Calculated properties

formula, system, theory, remark, result
PF3 adsorbed on the Al-terminated NiAl(100) surface, -, rev-vdW-DF2, this method missed its lab check, "Ead (negative = bound) -2.34 eV; ΔEf (vs. HF(g), PH3(g), H2(g)) -3.74 eV"
a-InGaZnO (In:Ga:Zn = 1:1:4) with one O atom replaced by F, O site originally coordinated by two Ga at 1.84 and 1.88 Å and two Zn at 2.02 and 2.25 Å, DD-PBE0, a learned potential made the glass; not checked against measurements; one site in one model; includes a lasting rearrangement of the glass, "Fermi level, counted upwards from the conduction band minimum, at which the ion takes two electrons and parts into a neutral O vacancy and a distant ion (charge +1) 0.26 eV"
outer-site C_N defect in freestanding single-layer WSi2N4, -, r2SCAN+rVV10, depends on the cell's size; not checked against measurements, formation energy when neutral (from graphite and N2 gas) 3.36 eV
(2×1)-reconstructed Ge(100) surface with each dimer capped by one SH and one H and all SH on the same side of the row, "gain peak (mostly the S-H stretch of weakly hydrogen-bonded SH bonded to Ge) in the infrared difference spectrum (after less before, reacting groups only, field normal to the surface, 20 cm-1 line width) of the step S-H* + Hf(NMe2)4 → S-Hf(NMe2)3* + HNMe2, lateral cell size 1.3 nm²", r2SCAN+rVV10, the product may have lower forms, harmonic wavenumber 2495 cm⁻¹
low-cristobalite SiO2(101) carrying 4.9 single (Q³) SiOH groups per 100 Å², "reaction O-AlBr2* + H2O → O-AlBr(OH)* + HBr (co-reactant's ligand exchange; following O-H* + AlBr3 → O-AlBr2* + HBr; the grafted Al is bonded to one O and one OH of the surface), periodic cell with a 1.63 nm² cross section", RPBE//r2SCAN+rVV10, not checked against measurements; includes a rearrangement of the surface, adsorption energy E_ads of the reactant (negative = exothermic) -0.80 eV
(01-12) CrF3 at the fivefold site, "top Cr atom (originally bonded to 5 F) carrying 1 hfac (the surface has 1 F fewer), lateral cell area of 1.27 nm²", r2SCAN+rVV10, -, "Bader atomic charge of Cr 2.06 e; summed ligand Bader charge -0.58 e; Δz(Cr), outward positive 0.09 Å; minimum Cr-surface bond length 1.89 Å; remaining back-bond count of the Cr atom to the surface 5"
SiH2I2 adsorbed on bare hexagonal La2O3(0001), "coverage 0.83 per nm², intact", HSE06-D3//r2SCAN+rVV10, "not checked against measurements; at best metastable, as a reacted form is lower in r2SCAN+rVV10", "energy of adsorption, negative when adsorption is favorable -1.92 eV"
the aqueous reaction H3PO4 + Si(OH)3(OSi(OSiH3)3) → Si(OH)3(OP(O)(OH)2) + Si(OH)(OSiH3)3, "undissociated molecules at 1 mol/L in pure water, no explicit solvent", LC-ωPBE-D3(BJ)/SMD//B3LYP-D4, checked against only a few measurements, free energy of reaction ΔGr (T = 25 °C) 13.4 kJ/mol
polar Pca2₁ phase of HfO2 with 12.5 cat.% Gd and compensating vacancies on 3.12% of O sites, "biaxially strained (+2%) (001) film, single Hf28Gd4O62 SQS, coherent polarization reversal by exchange of the polar and nonpolar spacer layers", r2SCAN+rVV10, -, mean anion travel with respect to the cation sublattice 0.415 Å; mean effective charge of an anion over its switching displacement -1.88 e
amorphous indium zinc oxide with an atomic In:Zn ratio of 1:3, "O atom (bonded to 2 In and 1 Zn; 3.50 Å from the defect) at an O vacancy (charge +2; the missing O was bonded to 3 In and 1 Zn; nearest metals In at 2.0 Å, Zn at 2.3 Å, In at 2.4 Å, In at 2.7 Å and In at 3.5 Å)", HSE06 on r2SCAN geometries, such values missed their lab check; a learned potential made the glass; includes a lasting rearrangement of the glass, ¹⁷O quadrupolar coupling constant C_Q 4.79 MHz
amorphous In-Ga oxide (In:Ga = 1:5), "Ga atom (bonded to 4 O; to 5 O without the defect; 3.16 Å from the defect) at interstitial H (charge +1; as a hydroxyl; nearest metals Ga at 2.3 Å, Ga at 2.5 Å, Ga at 2.5 Å, Ga at 2.7 Å and Ga at 3.2 Å)", r²SCAN, such values missed their lab check; a learned potential made the glass, NQCC C_Q for Ga-71 -23.6 MHz; EFG asymmetry parameter η 0.74
clean (110) surface of InAs, "etch step (*As)(*AsH)(*F)InF2 → the surface without it + InF3(g) (InF3 leaving; once the site has reacted with 3 HF), lateral cell area of 1.57 nm²", RPBE//r2SCAN+rVV10, not checked against measurements, energy of reaction with the products at infinite separation 1.16 eV; E_des of the gaseous product 1.40 eV